Computed values

* cubic diamond (C), As–N complex (As$_\text{C}$–N$_\text{C}$), charge +1, spin 1/2, about Cs symmetry, nucleus: C with 3 C at 1.48 to 1.49 Å, with the most spin: PBEsol on HSE06 geometries A$_{iso}$(¹³C) 120 MHz, anisotropic ¹³C HFC A$_{aniso}$ (A∥ = A$_{iso}$ + 2A_aniso) 62.9 MHz, integrated spin magnetization in the atom's Voronoi volume 0.526 electrons
* 4H-SiC [P63mc], Cl on C's site next to vanadium (V, which isn't a vacancy) on Si's site, 4H polytype, charge +1, spin 3/2, on the quasi-cubic site of C and the quasi-cubic site of Si, about Cs symmetry, nucleus: C with 4 Si at 1.87 to 1.89 Å, 5.9 Å from the atom with the most spin: DD-PBE0 on HSE06 geometries A$_{iso}$(¹³C) 9.73 MHz, anisotropic ¹³C HFC A$_{aniso}$ (A∥ = A$_{iso}$ + 2A_aniso) 0.43 MHz, integrated spin magnetization in the atom's Voronoi volume 0.026 electrons